Formula, System, Functional, Remark, Result
the aqueous cleavage of the Si-O bond of SiF3-OPO(OH)2 (a cluster model of phosphosilicate glass) by F⁻, "3 further explicit waters, etchant at 1 mol/L, associative path", ωB97M-V/C-PCM//B3LYP-D4, this method missed its lab check, "Gibbs energy of the fourth transition state relative to the separated reactants (Si-O breaks and 2 H transfers, 25 °C) -61.5 kJ/mol; Gibbs energy ΔG of the post-reactive complex relative to the reactants at infinite separation (25 °C) -85.9 kJ/mol"
the aqueous cleavage of the Si-N bond of Si(NHSiH3)(NH2)2-NH2 (a cluster model of silicon nitride) by H3PO4, "3 further explicit waters, etchant at 1 mol/L, associative path", PBE0-D3(BJ)/SMD//B3LYP-D4, this method missed its lab check, "relative Gibbs energy of TS4 (Si-O bond forming, 25 °C, separated reactants = 0) -32.1 kJ/mol; Gibbs free energy change from the separated reactants to the fourth intermediate (an adduct) at 25 °C -106.1 kJ/mol; G(TS5, Si–N cleavage) − G(separated reactants) at 25 °C -65.1 kJ/mol; Gibbs energy ΔG of the post-reactive complex relative to the reactants at infinite separation (25 °C) -122.5 kJ/mol"
H2SO4-induced splitting of TaO(OH)2-OTaO(OH)2 (Ta2O5 model cluster) at its Ta–O bond under aqueous conditions, "3 further explicit waters, etchant at 1 mol/L, its parts already together, a path on which the metal first binds the new group", ωB97M-V/SMD//B3LYP-D4, "this method missed its lab check; includes the metal's uptake of water; the metal may hold too few waters; forms with a further bridge, which can be much lower, were left out", "relative Gibbs energy of TS4 (Ta-O bond breaking, 25 °C, separated reactants set to zero) -81.7 kJ/mol; Gibbs energy ΔG of the post-reactive complex relative to the reactants at infinite separation (25 °C) -84.5 kJ/mol"
aqueous cleavage of the Si-O bond of Si(CH(CH3)2)(OH)2-OSiH3 (a cluster model of a low-k film or a silane's monolayer) by HF with H3O⁺, "3 further explicit waters, etchant at 1 mol/L, its parts already together, associative path", LC-ωPBE-D3(BJ)/SMD//B3LYP-D4, "this method missed its lab check; in ωB97M-V/SMD it lies below a neighboring minimum, so is no barrier from that side", "relative Gibbs energy of TS4 (Si-O bond breaking, 25 °C, separated reactants set to zero) 49.9 kJ/mol"
attack of HF(aq) that breaks the Si–N bond of Si(NH2)2F-NHSiH3 (a cluster representing silicon nitride), "3 further explicit waters, etchant at 1 mol/L, associative path", LC-ωPBE-D3(BJ)/SMD//B3LYP-D4, "this method missed its lab check; in ωB97M-V/SMD it lies below a neighboring minimum, so is no barrier from that side", ΔG‡ of TS4 (H transfer) measured from the separated reactants at 25 °C -46.9 kJ/mol
aqueous reaction of water with Si(NH2)3-NH2 (a model cluster for silicon nitride) that breaks the Si–N bond with the help of H2PO4⁻, "3 further explicit waters, etchant at 1 mol/L, associative path", PBE0-D3(BJ)/SMD//B3LYP-D4, "this method missed its lab check; in ωB97M-V/SMD it lies below a neighboring minimum, so is no barrier from that side", "ΔG‡ of TS4 (H transfer) measured from the separated reactants at 25 °C 0.4 kJ/mol; ΔG‡ of TS5 measured from the separated reactants (2 H transfers, 25 °C) -15.9 kJ/mol"
the aqueous cleavage of the Si-N bond of SiF3-NHSiH3 (a cluster model of silicon nitride) by HF with HCl, "3 further explicit waters, etchant at 1 mol/L, its parts already together, associative path", DLPNO-CCSD(T)/CBS//B3LYP-D4 plus ωB97M-V/SMD solvation, this method missed its lab check, ΔG‡ of TS4 measured from the separated reactants at 25 °C (Si–N scission and H transfer) 17.1 kJ/mol; Gibbs energy ΔG of the post-reactive complex relative to the reactants at infinite separation (25 °C) -62.8 kJ/mol
aqueous-phase Si-N cleavage by HF + AcOH in SiF3-N(SiH3)2 (SiN cluster model), "3 further explicit waters, etchant at 1 mol/L, its parts already together, associative path", ωB97M-V/SMD//B3LYP-D4, "this method missed its lab check; in ωB97M-V/SMD it lies below a neighboring minimum, so is no barrier from that side", ΔG‡ of TS4 (H transfer) measured from the separated reactants at 25 °C -28.8 kJ/mol
the aqueous oxidation of the Si-H bond of Si(OH)F2-H by peracetic acid, "3 further explicit waters, etchant at 1 mol/L, multistep oxidation", DLPNO-CCSD(T)/CBS//B3LYP-D4 plus ωB97M-V/SMD solvation, this method missed its lab check, "Gibbs energy of the fourth transition state relative to the separated reactants (H-O forms, Si-H breaks and O-O breaks, 25 °C) 84.2 kJ/mol; Gibbs energy ΔG of the post-reactive complex relative to the reactants at infinite separation (25 °C) -443.3 kJ/mol"
HF-induced splitting of SiF3-OSi(OH)3 (SiO2 model cluster) at its Si–O bond under aqueous conditions, "3 further explicit waters, etchant at 1 mol/L, associative path", PBE0-D3(BJ)/SMD//B3LYP-D4, this method missed its lab check, "relative Gibbs energy of TS4 (Si-O bond breaking, 25 °C, separated reactants set to zero) 20.1 kJ/mol; Gibbs energy ΔG of the post-reactive complex relative to the reactants at infinite separation (25 °C) 8.1 kJ/mol"
the aqueous cleavage of the Si-N bond of Si(NH2)3-NHSi(CH3)3 (a cluster model of SiCN) by HF2⁻, "3 further explicit waters, etchant at 1 mol/L, associative path", ωB97M-V/SMD//B3LYP-D4, this method missed its lab check, "relative Gibbs energy of TS4 (Si-N bond breaking, 25 °C, separated reactants set to zero) 7.6 kJ/mol; Gibbs energy ΔG of the post-reactive complex relative to the reactants at infinite separation (25 °C) -19.4 kJ/mol"
"aqueous TaO(OH)2-OTaO(OH)2 + HF2⁻ reaction (Ta–O cleavage, Ta2O5 cluster model)", "3 further explicit waters, etchant at 1 mol/L, a path on which the metal first binds the new group", ωB97M-V/C-PCM//B3LYP-D4, "this method missed its lab check; no saddle was found, so a constrained structure stands in for it; includes the metal's uptake of water; the metal may hold too few waters; forms with a further bridge, which can be much lower, were left out", "relative Gibbs energy of TS4 (Ta-O bond breaking, 25 °C, separated reactants set to zero) -104.2 kJ/mol"
the aqueous cleavage of the Si-Sn bond of SiF3-SnH3 (a cluster model of SiGeSn) by HF2⁻, "3 further explicit waters, etchant at 1 mol/L, associative path", PBE0-D3(BJ)/SMD//B3LYP-D4, this method missed its lab check, ΔG‡ of TS4 (H transfer) measured from the separated reactants at 25 °C -17.6 kJ/mol; Gibbs energy ΔG of the post-reactive complex relative to the reactants at infinite separation (25 °C) -109.0 kJ/mol
H3PO4-induced splitting of Ge(OH)F2-OGe(OH)3 (GeO2 model cluster) at its Ge–O bond under aqueous conditions, "3 further explicit waters, etchant at 1 mol/L, associative path", ωB97M-V/C-PCM//B3LYP-D4, "this method missed its lab check; in ωB97M-V/SMD it lies below a neighboring minimum, so is no barrier from that side", Gibbs free energy of the fourth transition state (2 H transfers) relative to the separated reactants at 25 °C -7.9 kJ/mol
"reaction Sn(CH3)(OH)2-OSn(OH)2CH3 + HF (aqueous Sn–O cleavage, tin-oxo resist cluster model)", "3 further explicit waters, etchant at 1 mol/L, a path on which the metal first binds the new group", PBE0-D3(BJ)/SMD//B3LYP-D4, "this method missed its lab check; no saddle was found, so a constrained structure stands in for it; includes the metal's uptake of water; the metal may hold too few waters; forms with a further bridge, which can be much lower, were left out", "relative Gibbs energy of TS4 (Sn-O bond breaking, 25 °C, separated reactants set to zero) 3.9 kJ/mol"
attack of H2SO4(aq) that breaks the Si–N bond of Si(NH2)2(OH)-NHSiH3 (a cluster representing silicon nitride), "3 further explicit waters, etchant at 1 mol/L, its parts already together, associative path", LC-ωPBE-D3(BJ)/SMD//B3LYP-D4, "this method missed its lab check; in ωB97M-V/SMD it lies below a neighboring minimum, so is no barrier from that side", ΔG‡ of TS4 (H transfer) measured from the separated reactants at 25 °C -81.3 kJ/mol
aqueous reaction of water with Si(NH2)3-N(SiH3)2 (a model cluster for silicon nitride) that breaks the Si–N bond with the help of H2PO4⁻, "3 further explicit waters, etchant at 1 mol/L, associative path", PBE0-D3(BJ)/SMD//B3LYP-D4, this method missed its lab check, "relative Gibbs energy of TS4 (Si-N bond breaking, 25 °C, separated reactants set to zero) 22.7 kJ/mol; Gibbs energy ΔG of the post-reactive complex relative to the reactants at infinite separation (25 °C) -68.3 kJ/mol"
aqueous-phase water attack on the H-rich nitride or polysilazane model cluster SiH(NH2)2-NHSiH3 with rupture of the Si–N bond, "3 further explicit waters, in pure water, associative path", ωB97M-V/C-PCM//B3LYP-D4, this method missed its lab check, "relative Gibbs energy of TS4 (Si-N bond breaking, 25 °C, separated reactants set to zero) 25.7 kJ/mol; Gibbs energy ΔG of the post-reactive complex relative to the reactants at infinite separation (25 °C) -30.1 kJ/mol"
Si–N bond cleavage by aqueous HF2⁻ in the silicon nitride cluster model Si(NHSiH3)2(NH2)-NHSiH3, "3 further explicit waters, etchant at 1 mol/L, associative path", ωB97M-V/SMD//B3LYP-D4, this method missed its lab check, "relative Gibbs energy of TS4 (Si-N bond breaking, 25 °C, separated reactants set to zero) 14.1 kJ/mol; Gibbs energy ΔG of the post-reactive complex relative to the reactants at infinite separation (25 °C) -42.7 kJ/mol"